First-principles data

[optB88-vdW on rev-vdW-DF2 geometries] bare Ni(111) surface, ordered monolayer of the sulfonic acid C8H18O3S (R-SO3H → RSO3* + ½ H2, R = octyl), 3.85 × 10¹⁴ molecules/cm², 1 per cell (remark: this kind of calculation missed its lab check; such changes were mostly too negative; noisy by about 0.05 eV): change in work function on coating = -0.36 eV
[HSE06] beta-Si3N4 (space group P63/m), Hf on Si's site next to O on N's site, charge 0, spin 1/2, on the N site with 3 Si at a mean 1.73 Å, about Cs symmetry, nucleus: Si with 4 N at 1.73 to 1.74 Å, 4.64 Å from the atom with the most spin (remark: this charge is never the stable one; the isotropic part lacks core polarization): isotropic ²⁹Si hyperfine coupling a = -43.3 MHz, axial ²⁹Si hyperfine coupling b (A∥ = a + 2b) = -2.51 MHz
[rev-vdW-DF2] Ru(0001) covered by a quarter monolayer of hcp-hollow O in a (2×2) structure, band of the skeletal bend at C bonded to three C and Pt (mixed with the skeletal bend at CH bonded to two C and Pt; the higher in wavenumber of 2 such; one mode per cell) at the reacting site after the step Pt(MeCp)Me3 → Pt(MeCp)Me2* + Me*, computational cell 1.0 nm² in area (remark: such values missed their lab check in r2SCAN+rVV10; the product may have lower forms): harmonic wavenumber = 545 cm-1
[RPBE] (30-31)[1-210] symmetric tilt grain boundary in hcp Hf (remark: not checked against measurements): work of separation = 2.91 J/m²
[r²SCAN+rVV10] TiN(100)-supported Mg_6 cluster (bare support), no chemical reaction with the support (remark: this method missed its lab check; a larger cell may hold a lower, longer shape): energy of the heaped or upright form less the flat-lying form = 0.59 eV
[TASK on r²SCAN geometries] Zn-site-doped ZnTe (F-43m) with 5.6×10²⁰ Na atoms per cm³ (3.12% of that sublattice), periodic impurity array (q = 0), undoped r2SCAN+rVV10 latt. params., w/o SOC (remark: the same calculation in HSE06 missed its lab check): rise of the absorption edge = 0.239 eV, optical effective mass of the holes = 0.572 m_e, unscreened plasma energy = 1.16 eV
[r2SCAN] amorphous GaZnO_x (Ga/Zn = 2/1), O atom (neighbours Ga at 1.82 Å (which has 4 O), Ga at 1.94 Å (4 O), Ga at 1.95 Å (4 O); 1.69 Å from the defect) at an O vacancy (charge +2; the missing O was bonded to 2 Ga and 1 Zn; nearest metals Ga at 1.9 Å, Ga at 2.1 Å, Zn at 2.5 Å, Ga at 3.4 Å and Ga at 3.5 Å) (remark: such values missed their lab check; a learned potential made the glass): quadrupole coupling C_Q of ¹⁷O = 7.10 MHz, field-gradient asymmetry η = 0.16
[r2SCAN] B on Si's site with added H near the interface of pseudomorphic Si0.75Ge0.25 on Si(001), located in Si0.75Ge0.25, interface 1 at a distance of 7.6 Å (remark: one site in one model; not checked against measurements): passivation reaction energy (negative if exothermic) exchanging atoms with H2 molecules (Fermi level at mid-gap of Si0.75Ge0.25) = 0.73 eV
[PBEsol on r²SCAN+rVV10 geometries] a free-standing (111) film of 6 cation layers cut from polar orthorhombic (Pca21) HfO2, polar axis c, with 1 × (OH⁻ added on the positive face and H⁺ added on the negative face), doped with 2 Al for Hf and 1 O vacancy per 45 Å² cell, dopants in the middle layers (remark: not checked against measurements; the doped film is only metastable): solution energy (taking up corundum and giving off monoclinic HfO2) = 1.296 eV per Al
[PBEsol ΔSCF on r²SCAN+rVV10 geometries] AlN(10-10) with one OH adsorbed at each top-layer Al site and one H at each top-layer N site, C atom (bonded to 3 H and N; one of 8 alike) of intact adsorbed Hf(NMe2)4, adsorbed at an areal density of 1.08/nm² (remark: its lab check passed, but had no case like this; the surface is metastable, as it has a lower form; at best metastable, as a reacted form is lower): core-level C 1s binding energy (from the vacuum level of the adsorbate-free surface, calibrated to one measured line) = 289.89 eV
[r²SCAN+rVV10] a free-standing (-111) film of 6 cation layers cut from monoclinic (P21/c) ZrO2, bare, doped with 1 Ta for Zr and 1 N for O per 44 Å² cell, dopants in the outermost cation layer (remark: not checked against measurements): mean change on doping in the bond vectors of cation layer 1 (counted from the face near the dopants) = 0.11 Å, mean change on doping in the bond vectors of cation layer 2 (counted from the face near the dopants) = 0.06 Å, mean change on doping in the bond vectors of cation layer 3 (counted from the face near the dopants) = 0.03 Å, mean change on doping in the bond vectors of cation layer 4 (counted from the face near the dopants) = 0.01 Å, mean change on doping in the bond vectors of cation layer 5 (counted from the face near the dopants) = 0.01 Å, mean change on doping in the bond vectors of cation layer 6 (counted from the face near the dopants) = 0.01 Å
[r2SCAN] gallium nitride, (P_N–P_N) defect complex, charge +2, Cs symmetry, local vibrational mode: the 3rd highest of 4, in a phonon gap: share of the mode's kinetic energy (on the defect's P) = 0.38, share of the mode's kinetic energy (on a P 2.33 Å from the defect's P) = 0.37, share of the mode's kinetic energy (on a Ga 2.25 Å from the defect's P) = 0.06, share of the mode's kinetic energy (on a nearby Ga) = 0.06, share of the mode's kinetic energy (on a Ga 2.26 Å from the defect's P) = 0.05, angle of the motion from the c axis (for the defect's P) = 36 degrees